{"formula": "CrSb2", "sg": "Pnnm", "xc": "DFT (r2SCAN)", "maximum ρλ over the transport axes [×10⁻¹⁶ Ω m²]": 128}
{"formula": "tetragonal PtZr2", "sg": "No. 140", "xc": "DFT (r2SCAN)", "maximum ρλ over the transport axes [×10⁻¹⁶ Ω m²]": 21.2}
{"formula": "hexagonal GaIr3Sc2", "sg": "No. 194", "xc": "DFT (r2SCAN)", "maximum ρλ over the transport axes [×10⁻¹⁶ Ω m²]": 24.1}
{"formula": "AgGa6", "sg": "P4/mmm", "xc": "DFT (r2SCAN)", "maximum ρλ over the transport axes [×10⁻¹⁶ Ω m²]": 11.1}
{"formula": "Hf3Ni3PdAs4", "sg": "Pm", "xc": "DFT (r2SCAN)", "maximum ρλ over the transport axes [×10⁻¹⁶ Ω m²]": 237}
{"formula": "LaZr4Zn5", "sg": "P4/mmm", "xc": "DFT (r2SCAN)", "maximum ρλ over the transport axes [×10⁻¹⁶ Ω m²]": 63.0, "current spin polarization [%]": 4}
{"formula": "Mo2RuSi", "sg": "Immm", "xc": "DFT (r2SCAN)", "maximum ρλ over the transport axes [×10⁻¹⁶ Ω m²]": 19.5}
{"formula": "tetragonal InPt2La5", "sg": "No. 140", "xc": "DFT (r2SCAN)", "maximum ρλ over the transport axes [×10⁻¹⁶ Ω m²]": 29.0, "current spin polarization [%]": -5}
{"formula": "monoclinic Au5Ag12Cu", "sg": "No. 12", "xc": "DFT (r2SCAN)", "maximum ρλ over the transport axes [×10⁻¹⁶ Ω m²]": 12.3}
{"formula": "tetragonal Ga2Rh2Ca", "sg": "No. 127", "xc": "DFT (r2SCAN)", "maximum ρλ over the transport axes [×10⁻¹⁶ Ω m²]": 18.9}
{"formula": "CoIrAl2", "sg": "P4/mmm", "xc": "DFT (r2SCAN)", "maximum ρλ over the transport axes [×10⁻¹⁶ Ω m²]": 26.2}
{"formula": "Zr4AuGeC2", "sg": "P-6m2", "xc": "DFT (r2SCAN)", "maximum ρλ over the transport axes [×10⁻¹⁶ Ω m²]": 45.4}
{"formula": "orthorhombic Cu2Si", "sg": "No. 65", "xc": "DFT (r2SCAN)", "maximum ρλ over the transport axes [×10⁻¹⁶ Ω m²]": 10.7}
{"formula": "monoclinic Ga2ZnBa8", "sg": "No. 12", "xc": "DFT (r2SCAN)", "maximum ρλ over the transport axes [×10⁻¹⁶ Ω m²]": 60.8, "current spin polarization [%]": 30}
{"formula": "orthorhombic Mg14YSb", "sg": "No. 38", "xc": "DFT (r2SCAN)", "maximum ρλ over the transport axes [×10⁻¹⁶ Ω m²]": 28.6}
{"formula": "tetragonal Rh5RuLa8", "sg": "No. 82", "xc": "DFT (r2SCAN)", "maximum ρλ over the transport axes [×10⁻¹⁶ Ω m²]": 42.3}
{"formula": "tetragonal Cu4YAs2", "sg": "No. 136", "xc": "DFT (r2SCAN)", "maximum ρλ over the transport axes [×10⁻¹⁶ Ω m²]": 21.0}
{"formula": "tetragonal CuGe2SiP4", "sg": "No. 121", "xc": "DFT (r2SCAN)", "maximum ρλ over the transport axes [×10⁻¹⁶ Ω m²]": 26.2}
{"formula": "rhombohedral RuMn3S6", "sg": "No. 148", "xc": "DFT (r2SCAN)", "maximum ρλ over the transport axes [×10⁻¹⁶ Ω m²]": 41.9, "current spin polarization [%]": 100}
{"formula": "orthorhombic AuPd3Am4", "sg": "No. 25", "xc": "DFT (r2SCAN)", "maximum ρλ over the transport axes [×10⁻¹⁶ Ω m²]": 26.0, "current spin polarization [%]": -28}
{"formula": "orthorhombic VLaSb3", "sg": "No. 57", "xc": "r2SCAN+rVV10", "maximum ρλ over the transport axes [×10⁻¹⁶ Ω m²]": 243}
{"formula": "hexagonal Fe3Mg2Ge", "sg": "No. 194", "xc": "DFT (r2SCAN)", "maximum ρλ over the transport axes [×10⁻¹⁶ Ω m²]": 54.2}
{"formula": "CaMg5", "sg": "Cmmm", "xc": "DFT (r2SCAN)", "maximum ρλ over the transport axes [×10⁻¹⁶ Ω m²]": 11.6}
{"formula": "Y2IrPt3Al4", "sg": "P-4m2", "xc": "DFT (r2SCAN)", "maximum ρλ over the transport axes [×10⁻¹⁶ Ω m²]": 21.0}
{"formula": "tetragonal Be2Ir2CoFeSi2", "sg": "No. 115", "xc": "DFT (r2SCAN)", "maximum ρλ over the transport axes [×10⁻¹⁶ Ω m²]": 16.0}
{"formula": "trigonal Y3GeS2", "sg": "No. 164", "xc": "DFT (r2SCAN)", "maximum ρλ over the transport axes [×10⁻¹⁶ Ω m²]": 27.2}
{"formula": "tetragonal AlZn6Ca", "sg": "No. 123", "xc": "DFT (r2SCAN)", "maximum ρλ over the transport axes [×10⁻¹⁶ Ω m²]": 15.2}
{"formula": "orthorhombic Bi3SnTi12", "sg": "No. 47", "xc": "DFT (r2SCAN)", "maximum ρλ over the transport axes [×10⁻¹⁶ Ω m²]": 22.4, "current spin polarization [%]": 34}
{"formula": "rhombohedral Pd2Eu3", "sg": "No. 148", "xc": "DFT (r2SCAN)", "maximum ρλ over the transport axes [×10⁻¹⁶ Ω m²]": 38.4, "current spin polarization [%]": -30}
{"formula": "hexagonal InPtNd", "sg": "No. 189", "xc": "DFT (r2SCAN)", "maximum ρλ over the transport axes [×10⁻¹⁶ Ω m²]": 23.1}
{"formula": "tetragonal AlCuBaGe2", "sg": "No. 119", "xc": "DFT (r2SCAN)", "maximum ρλ over the transport axes [×10⁻¹⁶ Ω m²]": 44.2}
{"formula": "tetragonal NiCoZrSi2", "sg": "No. 119", "xc": "DFT (r2SCAN)", "maximum ρλ over the transport axes [×10⁻¹⁶ Ω m²]": 25.4}